Simulation summary

Within LAK on r2SCAN geometries, an O atom (bonded to 3 In at 2.04 to 2.16 Å) in amorphous In-Ga oxide (In:Ga = 1:1) (defect-free, quenched sample 6) (remark: such values missed their lab check; a learned potential made the glass) is found to have a quadrupole coupling C_Q of ¹⁷O of 4.86 MHz.
A sulfur–sulfur defect pair (S_C–S_C) in 4H-carborundum (P6_3mc, #186) (4H polytype, charge +1, spin 1/2, on the hexagonal site of C and the quasi-cubic site of C, about Cs symmetry, nucleus: Si with 4 C at 1.88 to 1.89 Å, 2.73 Å from the atom with the most spin, mean of 2 alike) was studied in r2SCAN on HSE06 geometries (remark: the isotropic part lacks core polarization), where its isotropic ²⁹Si hyperfine coupling a equals -20.6 MHz and its axial ²⁹Si hyperfine coupling b (A∥ = a + 2b) equals -1.20 MHz.
A C atom (bonded to H and 2 C) of intact adsorbed pyrrole on clean anatase TiO2(101) surface (coverage 0.86 per nm²) was studied in r2SCAN ΔSCF on r2SCAN+rVV10 geometries (remark: not checked against measurements), where its core-level C 1s binding-energy shift (relative to C bonded to H and 2 C in gaseous pyrrole) equals -0.41 eV, its initial-state part of the C 1s shift (relative to C bonded to H and 2 C in gaseous pyrrole) equals 0.90 eV and its final-state (screening) part of the C 1s shift (relative to C bonded to H and 2 C in gaseous pyrrole) equals -1.31 eV.
Within PBE0-D3(BJ)//ωB97X-D3(BJ), the gas-phase ligand exchange Ni(EtCp)2 + AlCl3 → Ni(EtCp)Cl + Al(EtCp)Cl2 (remark: not checked against measurements) is found to have a transition-state enthalpy at 298 K (relative to the separated reactants, triplet path, step 1 of 2) of -46.0 kJ/mol.
Within rev-vdW-DF2, Sc in place of one Si atom 4.4 Å below the Co/Si-terminated CoSi(100) surface is found to have a height of Sc above the clean surface's top atoms of -4.33 Å, a displacement of Sc from the lattice site of 0.07 Å, a distance from Sc to the nearest Co of 2.46 Å, a distance from Sc to the nearest Si of 2.73 Å, a Bader charge of Sc of 1.29 e and a largest displacement of a host atom of 0.23 Å.
Within PBEsol (partly with r2SCAN force constants) + T-matrix and Boltzmann transport, Mg on Sn's site in rutile SnO2 (P42/mnm) (charge -1, 1 unpaired electron, no free-carrier scattering, 1e20 defects/cm³) (remark: the same calculation in r2SCAN missed its lab check on dopants that give free carriers; the defect's scattering is probably a little low; leaves out scattering by the defect's spin or reorientation; the change in the bonds probably reaches beyond the atoms calculated; sensitive to a small gap between the defect's levels) is found to have a mean phonon-defect scattering rate from the force-constant change alone (1.5 THz) of 2.6 ns⁻¹, a mean phonon-defect scattering rate from the force-constant change alone (2 THz) of 10 ns⁻¹, a mean phonon-defect scattering rate from the force-constant change alone (3 THz) of 90 ns⁻¹, a mean phonon-defect scattering rate from the force-constant change alone (4 THz) of 99 ns⁻¹, a mean phonon-defect scattering rate from the force-constant change alone (6 THz) of 120 ns⁻¹ and a mean phonon-defect scattering rate from the force-constant change alone (8 THz) of 98 ns⁻¹.
Within ωB97M-V//ωB97X-D3(BJ), gaseous TePh2 (name: diphenyltellurium) (remark: not checked against measurements; the ion is at best metastable) is found to have an adiabatic electron affinity of -0.05 eV and an anion vertical detachment energy of 1.38 eV.
Within r2SCAN+rVV10//rev-vdW-DF2, solid Hf(C7H14NO)4 (C7H14NO has SMILES CC(C)N=C([O-])C(C)C) (molecular crystal, space group P-1, 4 formula units per primitive cell, hypothetical packing copied from the Zr analogue) (remark: the same calculation in rev-vdW-DF2 missed its lab check on differences between like compounds) is found to have a static sublimation energy (no vibrations) of 160.2 kJ/mol and a sublimation enthalpy at 298 K (estimated as the static energy minus 2RT) of 155.2 kJ/mol.
A hafnium-for-zinc substitution in MgZn7Se8 (F-43m, #216) (an ordered alloy, on the 4b site with 4 Se neighbours at a mean 2.47 Å) was studied in DD-RSH-CAM (remark: a lower state may be missing), where its highest stable charge equals 2 e and its lowest stable charge equals 0.00 e.
Re on Al's site in wurtzite AlN (P63mc) (charge +3, spin 1/2, about Cs symmetry, nucleus: Al with 4 N at 1.86 to 2.01 Å, 3.23 Å from the atom with the most spin) was studied in r2SCAN on HSE06 geometries, where its quadrupole coupling eQVzz/h of ²⁷Al equals 10.6 MHz and its net spin on the atom (in its Voronoi cell) equals 0.013 electrons.
interstitial H in the Al2O3/Si(001) interface region (0.5 Å into the amorphous Al2O3 from interface 1, the upper (001) face of Si against Al2O3, bonded to 1 O at charge +1, bonded to 1 Al at charge -1) was studied in hybrid DFT (HSE06) (remark: one site in one model; its rebonding leaves an atom further out short of a bond; its depth differs with its charge; this method missed its lab check), where its effective correlation energy U (charge 0) equals -0.20 eV.
One NO molecule in normal-density SiO2 continuous random network generated by bond switching (at one cell's bottleneck, in a ring of 7 Si and 7 O atoms, centred 2.37 Å from the nearest atom of the undisturbed glass, closest contact N to O 2.50 Å) was studied in r2SCAN on r2SCAN+rVV10 geometries (remark: not checked against measurements; the glass is a bond-switching model; the search can miss sites where the gas takes an electron or reacts; one of the path's saddles is unconfirmed, so the barrier may be too low), where its barrier to permeation (highest point of the easiest path through the glass, relative to the free gas) equals 0.51 eV and its barrier to diffusion (highest point of the easiest path through the glass, relative to the lowest site) equals 0.64 eV.
Within DFT-PBEsol, rock-salt MgO with 1 Ge for Mg and 1 Mg vacancy in 16 formula units (lowest arrangement found, stress-free, space group I4/mmm, pseudocubic axes a ≤ b ≤ c) (remark: not checked against measurements) is found to have a lattice constant a of 4.205 Å, a lattice constant b of 4.205 Å, a lattice constant c of 4.210 Å and a volume per formula unit of 18.61 Å³.
Within r2SCAN+rVV10, a Br atom (in Br2HHfO; bonded to Hf, and to Hf of the surface) of the adsorbed product of the step O-HfBr3* + H2O → O-HfBr2(OH)* + HBr (earlier: HfBr4 binds at O-H and loses Br as HBr) on hydroxylated monoclinic HfO2(-111) surface (2.3 terminal OH/nm², 2.3 bridging OH/nm²) (coverage 0.76 per nm²) (remark: the product may have lower forms) is found to have a bond length Br-Hf of 2.81 Å, a bond length Br-Hf (to the surface) of 2.92 Å and a height above the adsorbate-free surface's top heavy atom of 1.1 Å.
Within LAK + Landauer transport, N at the Σ3 (112)[1-10] symmetric tilt grain boundary (coherent twin) in bcc W (interstitial, 2.71 solute atoms per nm²) (remark: the same calculation in r2SCAN missed its lab check on pure metals' clean boundaries; may not be converged) is found to have a specific resistance added to the clean boundary's of 0.19 fΩ m², a specific resistance of 1.29 fΩ m², a mean electron reflection probability of 48.7 % and a Landauer conductance per area of 0.3757 ×10¹⁵ S/m².
Within hybrid DFT (HSE06), a normal As–As bond plus one extra O atom near the interface of Al2O3 with As-terminated GaAs(001) (1.0 Å into the GaAs from interface 1, the upper As-terminated (001) face of GaAs against Al2O3) (remark: one site in one model; the passivant doesn't stay bonded at the defect; includes a wider rearrangement of the stack; not checked against measurements) is found to have a binding energy (positive if bound) relative to a free O atom (Fermi level at the CBM of GaAs) of 6.03 eV.